When the Rh-Co-Al compound Rh2CoAl in #225 is calculated with DFT (r2SCAN), the volume is 13.0 Å³ per atom.
We ran r²SCAN+rVV10, without spin-orbit coupling, averaged at 300 K, over all directions on TbCsTeCl2 in #62 and found that its mean hole mass is 0.86 mₑ.
We ran QSGW on RhAsSe in #198 and found that its calculated band gap is 1.46 eV.
When Sn6InAuBi4Y4O28 in #1 is calculated with r²SCANh, the calculated band gap is 2.55 eV.
When ordered TiRu2Sn0.4Si0.6 (11-2) in #12 is calculated with r²SCAN+rVV10, the surface energy is 2.88 J/m².
When Y3Bi2Cu4O6 in P-3m1 is calculated with DFT (r2SCAN), the volume is 17.2 Å³ per atom.
When yttrium magnesium nickel oxide (Y2MgNiO6) in #148 is calculated with r²SCAN+U, the shear modulus is 74 GPa and the Young's modulus is 193 GPa.
We ran DFT (r2SCAN) on beryllium titanium nitride (Be2Ti3N4) in #166 and found that its net magnetic moment is 0.00 μB per atom.